Computed values

Crystal, Symmetry, Case, Theory, Result, experiment
SrCaTi2O6, "I-42m, No. 121", -, SevenNet-l3i5 (machine-learned potential), volume 11.9 Å³/atom, -
Ta2O5, C2/m, started as C2/m, LDA, formation energy -3.14 eV/atom, Ta2O5 (phase not stated): formation enthalpy = -489 kcal/mol (298 K)